Simulation summary

## gaseous SnF4(NHMe2), name: (dimethylamine)tetrafluorotin
B2GP-PLYP-D3(BJ)//ωB97X-D3(BJ) results
remark: not checked against measurements
vertical ionization potential: 11.93 eV
adiabatic ionisation energy (cation relaxes to weakly associated fragments): 9.28 eV
EA_v: 0.15 eV
adiabatic electron affinity Eea: 1.40 eV
anion vertical detachment energy: 3.25 eV

## gaseous GaHMeCl, name: chlorohydrido(methyl)gallium
CCSD(T)//ωB97X-D3(BJ) results
vertical ionization potential: 10.61 eV